SevenNet-0 (machine-learned potential) run on monoclinic Hf2 S1 Se3 Te4 Zr2 (Cm) (remark: doubtful: it includes the strain energy of another functional's geometry) finished: alloy formation enthalpy from the P-3m1 parent compounds HfZrSe2Te2 and HfZrS2Te2 = -0.670 meV atom⁻¹